{"compound": "cubic RuAl", "space_group": "Pm-3m", "system": "Ag dissolved, rich limits set by the pure elements or spontaneous vacancies, ignoring other compounds", "method": "RPBE on r2SCAN geometries", "remark": "the same calculation in r2SCAN missed its lab check; this route is in doubt", "Q (V_Ru mechanism, equilibrium, Ru-rich, from the most stable site) [eV]": 3.65, "equilibrium activation energy for diffusion by the Al vacancy mechanism, relative to its most stable site (Ru-rich limit) [eV]": 6.37, "equilibrium activation energy for diffusion by the Ru vacancy mechanism, relative to its most stable site (Al-rich limit) [eV]": 2.38, "Q (V_Al mechanism, equilibrium, Al-rich, from the most stable site) [eV]": 10.17}